Calculated properties

Q: What does AM05 give for NiW₃B₄ (space group Cm) (+5.4% shear strain between [100] and [010])?
A: The N(E) within ~0.2 eV of EF is 0.376 states/eV per atom.

Task: estimate the HSE06 result for TiNbNi₂Zn₂ (space group P-3m1) (-2% uniaxial strain along [1-100]).
Answer: N(E) within ~0.2 eV of EF 0.349 states/eV per atom, strain energy 3.560 meV per atom and uniaxial normal stress (compression negative) -4.371 GPa

Task: estimate the TPSS result for Zr2Ru (space group P-3m1).
Answer: N(E) within ~0.2 eV of EF 1.190 states/eV per atom

Task: estimate the r2SCAN result for CrPb₄ (space group Im-3m) (remark: not the ground state).
Answer: N(E) within ~0.2 eV of EF 0.532 states/eV per atom, spin polarisation of the electronic states near the Fermi level 48.18 % and maximum spin magnetic moment on a single atom 3.694 Bohr magnetons

Task: estimate the PBEsol result for WPd3Cu2 (space group P4/mmm).
Answer: N(E) within ~0.2 eV of EF 0.594 states/eV per atom, GH 81.17 GPa, isotropic Young's modulus in the Voigt–Reuss–Hill (VRH) scheme 215.8 GPa, elastic stiffness c11 338.4 GPa, elastic stiffness c12 121.7 GPa and elastic stiffness c13 186.9 GPa

Task: estimate the HSE06+D3(BJ) result for Hf₃Se₄Te₂ (space group C2/m) (-4.5% biaxial strain in the (100) plane).
Answer: N(E) within ~0.2 eV of EF 0.115 states/eV per atom, strain energy 31.98 meV per atom and average in-plane normal stress (+ tensile, − compressive) -3.850 GPa

Task: estimate the rVV10 result for HfPt₂Se₆ (space group P-3m1) (at 8 GPa).
Answer: N(E) within ~0.2 eV of EF 0.156 states/eV per atom

Q: What does LDA give for Cu₂MoBr₆ (space group R-3)?
A: The N(E) within ~0.2 eV of EF is 0.511 states/eV per atom, the spin polarisation of the electronic states near the Fermi level is 99.60 % and the maximum spin magnetic moment on a single atom is 1.673 Bohr magnetons.

Q: What does LDA give for Cd₂PtAg (space group P4/mmm)?
A: The N(E) within ~0.2 eV of EF is 0.344 states/eV per atom.

Q: What does rev-vdW-DF2 give for P2Te (space group P21/m) (on the lattice of P2Se)?
A: The N(E) within ~0.2 eV of EF is 0.338 states/eV per atom.

Task: estimate the AM05 result for MgIrNi₂C (space group P4/mmm).
Answer: N(E) within ~0.2 eV of EF 0.568 states/eV per atom

Task: estimate the r2SCAN result for Ta4Cr3 (space group I4/mmm).
Answer: N(E) within ~0.2 eV of EF 1.169 states/eV per atom, GH 41.75 GPa, isotropic Young's modulus in the Voigt–Reuss–Hill (VRH) scheme 118.0 GPa, elastic stiffness c11 344.3 GPa, elastic stiffness c12 168.2 GPa and elastic stiffness c13 163.0 GPa

Task: estimate the HSE12s+SOC result for InAl₃N₃As (space group R3m) (-0.75% biaxial strain in the (0001) plane).
Answer: N(E) within ~0.2 eV of EF 0.070 states/eV per atom, strain energy 1.382 meV per atom and average in-plane normal stress (+ tensile, − compressive) -2.203 GPa

Q: What does LDA give for Y₄AgZn (space group P4/mmm)?
A: The N(E) within ~0.2 eV of EF is 1.366 states/eV per atom.

Q: What does r2SCAN give for HfNi₂P₂ (space group P-3m1) (on the lattice of TaNi2P2)?
A: The N(E) within ~0.2 eV of EF is 0.680 states/eV per atom, the Drude ħω_p (rms average over x, y and z) is 5.628 eV, the intraband plasma frequency ωp (E ∥ ab) is 5.509 eV, the intraband plasma frequency ωp (E ∥ c) is 5.857 eV, the orientationally averaged ρλ figure of merit is 8.069 10⁻¹⁶ Ω m² and the in-plane ρλ product is 8.315 10⁻¹⁶ Ω m².

Task: estimate the r2SCAN result for Ca₂HgNSb (space group P4/mmm).
Answer: N(E) within ~0.2 eV of EF 0.249 states/eV per atom